When Sr2Zn3Ga4Si (P-4m2, tetragonal) ((001) biaxial strain, ε = -1.6%) is calculated with PET-MAD-S 1.6 (machine-learned potential), the volume is 20 Å³ per atom.